First-principles data

MgZn5Te6 (P1), neutral Te vacancy (V(Te)) (site 4 of 6), periodic cell with 24 atoms by GGA-PBEsol → mean outward relaxation of the nearest neighbours around the defect -0.079 Å, maximum change in position of a host atom 0.919 Å
Bi2Sb2S3Te3 (Cm), neutral S vacancy (V(S)) (site 3 of 3), periodic cell with 30 atoms by PBE+D3(BJ) → mean outward relaxation of the nearest neighbours around the defect -0.146 Å, maximum change in position of a host atom 0.153 Å
GaAl4P3As2 (Cm), neutral P antisite on the As site (P(As)) (next to 1 Al and 3 Ga), periodic cell with 30 atoms by GGA-PBEsol → mean outward relaxation of the nearest neighbours around the defect -0.065 Å, maximum change in position of a host atom 0.069 Å
Hf2GeSiO8 (I-4), neutral Ge antisite on the Hf site (Ge(Hf)) (site 1 of 2), periodic cell with 24 atoms by GGA-PBEsol → mean outward relaxation of the nearest neighbours around the defect -0.035 Å, maximum change in position of a host atom 0.228 Å
Al2SbAs (P-4m2), neutral Sb vacancy, 32-atom cell by GGA-PBE → mean outward relaxation of the nearest neighbours around the defect -0.449 Å, maximum change in position of a host atom 0.645 Å
Pt7Cu (Fm-3m), neutral Pt vacancy (next to 2 Cu and 10 Pt), 32-atom cell by GGA-PBE → mean outward relaxation of the nearest neighbours around the defect -0.055 Å, maximum change in position of a host atom 0.090 Å
CoAl3 (P4/mmm), neutral Al vacancy (V(Al)) (13-fold site), periodic cell with 32 atoms by GGA-PBE → mean outward relaxation of the nearest neighbours around the defect -0.028 Å, maximum change in position of a host atom 0.076 Å
TaSi3C4 (P3m1), neutral Ta antisite on the Si site (Ta(Si)) (site 1 of 3), periodic cell with 32 atoms by GGA-PBE → mean outward relaxation of the nearest neighbours around the defect 0.113 Å, maximum change in position of a host atom 0.122 Å
Na2GaAlO4 (C2/m), neutral O vacancy (V(O)) (next to 2 Al and 1 Ga), periodic cell with 32 atoms by GGA-PBEsol → mean outward relaxation of the nearest neighbours around the defect -0.030 Å, maximum change in position of a host atom 0.327 Å
Zr5CN4 (C2/m), neutral Zr vacancy (next to 6 N), 30-atom cell by r²SCAN → mean outward relaxation of the nearest neighbours around the defect 0.134 Å, maximum change in position of a host atom 0.156 Å
ordered Si1.5Ge1.5N4 (R3), neutral N vacancy (V(N)) (next to 3 Ge), periodic cell with 28 atoms by GGA-PBEsol → mean outward relaxation of the nearest neighbours around the defect -0.136 Å, maximum change in position of a host atom 0.137 Å
wurtzite AlN (P63mc), neutral Al vacancy, under +1% of biaxial strain in the (0001) plane, 36-atom cell by GGA-PBEsol → mean outward relaxation of the nearest neighbours around the defect 0.201 Å, maximum change in position of a host atom 0.206 Å